DFT results

We ran r²SCAN on beryllium diffusion by exchange with a vacancy in NbN (space group P$\bar{6}$m2) (N-site species + V_N pair, chemical-potential range cut off by elemental precipitation or spontaneous vacancies, stability against other compounds not imposed) (remark: this method missed its lab check; diffusion in real samples may be far faster) and found that its activation energy of diffusion with equilibrium vacancies, Nb-rich is 4.81 eV and its activation energy of diffusion with equilibrium vacancies, N-rich is 7.47 eV.
When Ir migration by the vacancy mechanism in NiSi2 (space group Fm-3m) (starting from Ir on Si's site and a vacancy of Si, whose lowest pair has Ir moved to Ni's site, rich limits set by the pure elements or spontaneous vacancies, ignoring other compounds) is calculated with RPBE on r²SCAN geometries (remark: the same calculation in r2SCAN missed its lab check; may not be converged with the cell's size; an upper bound; diffusion in real samples may be far faster), the activation energy of diffusion with equilibrium vacancies, Ni-rich is 1.40 eV and the activation energy of diffusion with equilibrium vacancies, Si-rich is 1.87 eV.
When lithium diffusion by exchange with a vacancy in TiB$_{2}$ (space group P6/mmm) (Ti-site species + V_Ti pair, chemical-potential range cut off by elemental precipitation or spontaneous vacancies, stability against other compounds not imposed) is calculated with RPBE on r²SCAN geometries (remark: the same calculation in r2SCAN missed its lab check; may not be converged with the cell's size; diffusion in real samples may be far faster), the activation energy of diffusion with equilibrium vacancies, Ti-rich is 10.06 eV and the activation energy of diffusion with equilibrium vacancies, B-rich is 6.96 eV.
We ran optB86b-vdW on r²SCAN geometries on gold diffusion by exchange with a vacancy in AlRh (space group Pm$\bar{3}$m) (Rh-site species + V_Rh pair, chemical-potential range cut off by elemental precipitation or spontaneous vacancies, stability against other compounds not imposed) (remark: the same calculation in r2SCAN missed its lab check; an upper bound; diffusion in real samples may be far faster) and found that its activation energy of diffusion with equilibrium vacancies, Rh-rich is 4.75 eV and its activation energy of diffusion with equilibrium vacancies, Al-rich is 3.02 eV.
We ran r²SCAN on tungsten diffusion by exchange with a vacancy in RhSi (space group Pnma) (Rh sublattice, paired with V_Rh, lattice parameters b < a < c, rich limits at the elemental references or the onset of spontaneous vacancy formation, other compounds not considered) (remark: this method missed its lab check; an upper bound; diffusion in real samples may be far faster) and found that its activation energy of diffusion with equilibrium vacancies, Rh-rich is 5.56 eV and its activation energy of diffusion with equilibrium vacancies, Si-rich is 3.87 eV.
When sodium diffusion by exchange with a vacancy in Ta$_{2}$C (space group P$\bar{3}$m1) (Ta-site species + V_Ta pair, chemical-potential range cut off by elemental precipitation or spontaneous vacancies, stability against other compounds not imposed) is calculated with PBEsol on r²SCAN geometries (remark: the same calculation in r2SCAN missed its lab check; diffusion in real samples may be far faster), the activation energy of diffusion with equilibrium vacancies, Ta-rich is 8.35 eV and the activation energy of diffusion with equilibrium vacancies, C-rich is 7.35 eV.
When Sc migration by the vacancy mechanism in Os (space group P63/mmc) (on Os's site, paired with a vacancy of Os) is calculated with optB86b-vdW on r²SCAN geometries (remark: the same calculation in r2SCAN missed its lab check on differences between solutes), the Q with thermal equilibrium vacancies is 5.98 eV and the activation energy of diffusion at a fixed vacancy concentration is 2.67 eV.
When Ir migration by the vacancy mechanism in Ru2Al3 (space group I4/mmm) (on Al's site, paired with a vacancy of Al, rich limits set by the pure elements or spontaneous vacancies, ignoring other compounds) is calculated with PBEsol on r²SCAN geometries (remark: the same calculation in r2SCAN missed its lab check; an upper bound; diffusion in real samples may be far faster), the activation energy of diffusion with equilibrium vacancies, Ru-rich is 2.61 eV and the activation energy of diffusion with equilibrium vacancies, Al-rich is 3.73 eV.
We ran PBEsol on r²SCAN geometries on potassium diffusion by exchange with a vacancy in MoC (space group P$\bar{6}$m2) (Mo-site species + V_Mo pair, chemical-potential range cut off by elemental precipitation or spontaneous vacancies, stability against other compounds not imposed) (remark: the same calculation in r2SCAN missed its lab check; diffusion in real samples may be far faster) and found that its activation energy of diffusion with equilibrium vacancies, Mo-rich is 7.81 eV and its activation energy of diffusion with equilibrium vacancies, C-rich is 7.36 eV.
When potassium diffusion by exchange with a vacancy in Al$_{2}$Cu (space group I4/mcm) (Al-site species + V_Al pair, chemical-potential range cut off by elemental precipitation or spontaneous vacancies, stability against other compounds not imposed) is calculated with PBEsol on r²SCAN geometries (remark: the same calculation in r2SCAN missed its lab check; diffusion in real samples may be far faster), the activation energy of diffusion with equilibrium vacancies, Cu-rich is 1.82 eV and the activation energy of diffusion with equilibrium vacancies, Al-rich is 2.08 eV.
When nickel diffusion via vacancies in Ni$_{3}$Si (space group Pm$\bar{3}$m) (self-diffusion, rich conditions limited only by precipitation of the pure elements or spontaneous vacancies, not by secondary compounds) is calculated with RPBE on r²SCAN geometries (remark: the same calculation in r2SCAN missed its lab check; an upper bound; diffusion in real samples may be far faster), the activation energy of diffusion with equilibrium vacancies, Ni-rich is 2.38 eV and the activation energy of diffusion with equilibrium vacancies, Si-rich is 1.81 eV.
When germanium diffusion by exchange with a vacancy in NbC (space group Fm$\bar{3}$m) (Nb-site species + V_Nb pair, chemical-potential range cut off by elemental precipitation or spontaneous vacancies, stability against other compounds not imposed) is calculated with r²SCAN (remark: this method missed its lab check; diffusion in real samples may be far faster), the activation energy of diffusion with equilibrium vacancies, Nb-rich is 7.10 eV and the activation energy of diffusion with equilibrium vacancies, C-rich is 7.03 eV.
We ran r²SCAN on Mg migration by the vacancy mechanism in Mo2C (space group Pbcn) (on Mo's site, paired with a vacancy of Mo, axes a < c < b, rich limits set by the pure elements or spontaneous vacancies, ignoring other compounds) (remark: this method missed its lab check; diffusion in real samples may be far faster) and found that its activation energy of diffusion with equilibrium vacancies, Mo-rich is 5.09 eV and its activation energy of diffusion with equilibrium vacancies, C-rich is 4.84 eV.
When Be migration by the vacancy mechanism in Ta2AlC (space group P63/mmc) (on Al's site, paired with a vacancy of Al) is calculated with optB86b-vdW on r²SCAN geometries (remark: the same calculation in r2SCAN missed its lab check; diffusion in real samples may be far faster), the Q with thermal equilibrium vacancies (relative to bulk Al) is 3.65 eV.
We ran r²SCAN on copper diffusion by exchange with a vacancy in Al$_{2}$Pt (space group Fm$\bar{3}$m) (Al-site species + V_Al pair, chemical-potential range cut off by elemental precipitation or spontaneous vacancies, stability against other compounds not imposed) (remark: this method missed its lab check; diffusion in real samples may be far faster) and found that its activation energy of diffusion with equilibrium vacancies, Pt-rich is 1.97 eV and its activation energy of diffusion with equilibrium vacancies, Al-rich is 3.42 eV.
We ran r²SCAN on V migration by the vacancy mechanism in TiAl3 (space group I4/mmm) (starting from V on Al's site and a vacancy of Al, whose lowest pair has V moved to Ti's site, rich limits set by the pure elements or spontaneous vacancies, ignoring other compounds) (remark: this method missed its lab check; a lower, disordered structure isn't counted; an upper bound; diffusion in real samples may be far faster) and found that its activation energy of diffusion with equilibrium vacancies, Ti-rich is 3.04 eV and its activation energy of diffusion with equilibrium vacancies, Al-rich is 3.63 eV.
We ran PBEsol on r²SCAN geometries on iron diffusion by exchange with a vacancy in CoSi$_{2}$ (space group Fm$\bar{3}$m) (Co-site species + V_Co pair, chemical-potential range cut off by elemental precipitation or spontaneous vacancies, stability against other compounds not imposed) (remark: the same calculation in r2SCAN missed its lab check; an upper bound; a lower path may be missing; diffusion in real samples may be far faster) and found that its activation energy of diffusion with equilibrium vacancies, Co-rich is 4.63 eV and its activation energy of diffusion with equilibrium vacancies, Si-rich is 2.89 eV.
We ran r²SCAN on titanium diffusion by exchange with a vacancy in ZrB$_{2}$ (space group P6/mmm) (Zr-site species + V_Zr pair, chemical-potential range cut off by elemental precipitation or spontaneous vacancies, stability against other compounds not imposed) (remark: this method missed its lab check; may not be converged with the cell's size; diffusion in real samples may be far faster) and found that its activation energy of diffusion with equilibrium vacancies, Zr-rich is 10.98 eV and its activation energy of diffusion with equilibrium vacancies, B-rich is 7.78 eV.
We ran optB86b-vdW on r²SCAN geometries on titanium diffusion by exchange with a vacancy in AlSc (space group Pm$\bar{3}$m) (Al-site species + V_Al pair, chemical-potential range cut off by elemental precipitation or spontaneous vacancies, stability against other compounds not imposed) (remark: the same calculation in r2SCAN missed its lab check; the whole cell distorts, so it may depend on the cell's size; an upper bound; diffusion in real samples may be far faster) and found that its activation energy of diffusion with equilibrium vacancies, Sc-rich is 3.22 eV and its activation energy of diffusion with equilibrium vacancies, Al-rich is 4.17 eV.
When Y migration by the vacancy mechanism in TiSi2 (space group Cmcm) (on Ti's site, paired with a vacancy of Ti, axes a < c < b, rich limits set by the pure elements or spontaneous vacancies, ignoring other compounds) is calculated with optB86b-vdW on r²SCAN geometries (remark: the same calculation in r2SCAN missed its lab check; an upper bound; diffusion in real samples may be far faster), the activation energy of diffusion with equilibrium vacancies, Ti-rich is 8.14 eV and the activation energy of diffusion with equilibrium vacancies, Si-rich is 6.45 eV.
When cadmium diffusion by exchange with a vacancy in NiSi (space group Pnma) (Si sublattice, paired with V_Si, lattice parameters b < a < c, rich limits at the elemental references or the onset of spontaneous vacancy formation, other compounds not considered) is calculated with RPBE on r²SCAN geometries (remark: the same calculation in r2SCAN missed its lab check; an upper bound; diffusion in real samples may be far faster), the activation energy of diffusion with equilibrium vacancies, Ni-rich is 1.90 eV and the activation energy of diffusion with equilibrium vacancies, Si-rich is 2.82 eV.
When bismuth diffusion by exchange with a vacancy in IrO$_{2}$ (space group P4$_{2}$/mnm) (Ir-site species + V_Ir pair, chemical-potential range cut off by elemental precipitation or spontaneous vacancies, stability against other compounds not imposed) is calculated with r²SCAN (remark: this method missed its lab check; diffusion in real samples may be far faster), the activation energy of diffusion with equilibrium vacancies, Ir-rich is 8.41 eV and the activation energy of diffusion with equilibrium vacancies, O-rich is 5.55 eV.
When Os migration by the vacancy mechanism in Mo (space group Im-3m) (on Mo's site, paired with a vacancy of Mo) is calculated with r²SCAN (remark: this method missed its lab check on differences between solutes), the Q with thermal equilibrium vacancies is 4.12 eV and the activation energy of diffusion at a fixed vacancy concentration is 1.01 eV.
We ran PBEsol on r²SCAN geometries on hafnium diffusion by exchange with a vacancy in V$_{2}$N (space group P$\bar{3}$1m) (at a V lattice site with a paired V vacancy, rich limits bounded by the pure elements or by spontaneously forming vacancies, no competing compounds included) (remark: the same calculation in r2SCAN missed its lab check; diffusion in real samples may be far faster) and found that its activation energy of diffusion with equilibrium vacancies, V-rich is 5.45 eV and its activation energy of diffusion with equilibrium vacancies, N-rich is 3.77 eV.